DFT results

Formula, Space group, Case, Method, Remark, Result
HfZr2TiO8, I-4, "neutral Hf vacancy, 48-atom cell", r²SCAN+D3(BJ)-ATM, -, total magnetic moment per cell 4 μB; maximum spin magnetic moment on a single atom 0.743 μB
W2S3Se, Pmm2, "Sb substituting for W (site 1 of 4), 12.5% Sb", r²SCAN+rVV10, doubtful, total magnetic moment per cell 0.129 μB; maximum spin magnetic moment on a single atom 0.033 μB
HfGeO4, I41/a, "Sc substituting for Hf, 1 in 4", PBE, doubtful, total magnetic moment per cell 1 μB
ferroelectric lithium niobate, -, "Hf substituting for Nb, 1 in 8", PBE, doubtful, total magnetic moment per cell 0.999 μB; maximum spin magnetic moment on a single atom 0.104 μB
Ag5PS4Cl2, Amm2, "Br substituting for S (4-fold site), 1 in 12", PBEsol, doubtful, total magnetic moment per cell 1 μB
InAl3O6, R3, "neutral Al monovacancy (site 1 of 3), 40-atom cell", PBE, -, total magnetic moment per cell 3 μB; maximum spin magnetic moment on a single atom 0.359 μB
TaNbO5, Pmm2, "N substituting for O (site 3 of 6), 5% N", PBEsol, -, total magnetic moment per cell 1.001 μB
GaAl3Sb2As2, Pm, "neutral Al monovacancy (site 3 of 3), 32-atom cell", r²SCAN, "doubtful: the moment doesn't fit the electron count, so bands are partly filled on this k-mesh", total magnetic moment per cell 1.593 μB; maximum spin magnetic moment on a single atom 0.241 μB
hexagonal cesium magnesium chloride, P63/mmc, "neutral native Cs interstitial, 30-atom cell", TPSS, -, total magnetic moment per cell 1 μB; maximum spin magnetic moment on a single atom 0.131 μB
Fe7Co, Im-3m, "neutral Fe-on-Co antisite, 32-atom cell", PBE, doubtful, total magnetic moment per cell 74.31 μB
Cd3S2Te, P3m1, "P substituting for Te, under -3% of biaxial strain in the (0001) plane (on the ordered crystal's own axes), 1 in 4", vdW-DF, "doubtful: the moment doesn't fit the electron count, so bands are partly filled on this k-mesh", total magnetic moment per cell 0.552 μB; maximum spin magnetic moment on a single atom 0.181 μB
In3GaO6, R3, "neutral In vacancy (site 2 of 3), 40-atom cell", PBEsol, -, total magnetic moment per cell 2.999 μB; maximum spin magnetic moment on a single atom 0.408 μB
GaAl3O6, R3, "Si substituting for Al (site 3 of 3), 16.7% Si", LDA, doubtful, total magnetic moment per cell 0.438 μB; maximum spin magnetic moment on a single atom 0.151 μB
Sc2InAl3N6, P31m, "Ge substituting for N (next to 3 Al and 1 In), 1 in 18", PBE, -, total magnetic moment per cell 1 μB; maximum spin magnetic moment on a single atom 0.183 μB
LaFe4Sb12, Im-3, "Ru substituting for Fe, 25% Ru", PBEsol, -, total magnetic moment per cell 0.581 μB; maximum spin magnetic moment on a single atom 0.214 μB
Al2TaNbO8, Cm, "neutral Al monovacancy (site 1 of 2), 36-atom cell", r²SCAN, -, total magnetic moment per cell 3 μB; maximum spin magnetic moment on a single atom 0.666 μB